Simulation summary

ordered InSe0.25S0.75 (P1, No. 1) by DFT (LDA) (remark: doubtful: it includes the strain energy of another functional's geometry) -> energy of mixing from InSe and InS in the C2/m structure 5.970 meV/atom
ordered InSe0.5S0.5 (P1, No. 1) by DFT (LDA) (remark: doubtful: it includes the strain energy of another functional's geometry) -> energy of mixing from InSe and InS in the C2/m structure 7.467 meV/atom